Calculated properties

r²SCAN gives N on O's site in amorphous InGaZnO4 (charge -1, as a nitride ion, with N bonded to Ga at 1.85 Å, Ga at 1.88 Å, Zn at 1.98 Å, In at 2.28 Å) (remark: a learned potential made the glass) a highest local vibrational mode frequency of the defect (harmonic, frozen host) of 763 cm⁻¹ and a Bader charge of that N of -1.62 e.